formula; symmetry; case; method; remark; electron band mass [m_e]
monoclinic CsPF4; C2; -; PBEsol; -; 1.40
tetragonal BaScSiF; P4/nmm; -; PBEsol; -; 2.32
Sn2S3Se; P-1; -3.6% biaxial strain in the (001) plane; rev-vdW-DF2; doubtful: the gap is so narrow that the bands may be inverted; 0.33
monoclinic C2H8N2; P21/c; under 3 GPa; TASK; -; 0.60